orthorhombic Zn3S2Se in C222, +2.4% uniaxial strain parallel to [010] | DFT-PBE | longest distance from S to its first shell of neighbours 2.432 Å | mean transverse strain -0.619 %
monoclinic Cd2ZnSSe2 in Cm, under biaxial strain of -1% in the (100) plane | DFT-r2SCAN | longest distance from S to its first shell of neighbours 2.558 Å | strain normal to the (100) plane 1.158 %
monoclinic ZrSn2S6 in C2/m, under biaxial strain of -1.5% in the (001) plane | r²SCAN+D3(BJ) | longest distance from S to its first shell of neighbours 2.591 Å | strain normal to the (001) plane 1.001 %
orthorhombic ordered SnS0.75Se0.25 in Imm2, -1% uniaxial strain parallel to [100] | rev-vdW-DF2 | longest distance from S to its first shell of neighbours 2.936 Å | mean transverse strain 0.300 %
monoclinic ordered PbS0.5Te0.5 in C2/m, -1.5% uniaxial strain parallel to [001] | DFT-PBEsol | longest distance from S to its first shell of neighbours 3.098 Å | mean transverse strain 0.494 %
PbAs2S4 in Pnma, at 2 GPa | DFT-PBE | longest distance from S to its first shell of neighbours 2.522 Å | change in volume -7.365 %
W3MoS6Se2 in Imm2, -1% biaxial strain in the (010) plane | PBE+D3(BJ) | longest distance from S to its first shell of neighbours 2.405 Å | strain normal to the (010) plane 0.351 %
monoclinic ordered TaS0.75Se1.25 in Pm, under biaxial strain of +1% in the (001) plane | PBE+D3(BJ) | longest distance from S to its first shell of neighbours 2.491 Å | strain normal to the (001) plane -0.329 %